Simulation summary

NbSi2 [P6222], Ti migration by the vacancy mechanism, on Nb's site, paired with a vacancy of Nb, rich limits set by the pure elements or spontaneous vacancies, ignoring other compounds
functional: DFT (r2SCAN)
remark: this method missed its lab check; an upper bound; diffusion in real samples may be far faster
diffusion activation energy at the equilibrium vacancy concentration under Nb-rich conditions: 8.66 eV
diffusion activation energy at the equilibrium vacancy concentration under Si-rich conditions: 7.06 eV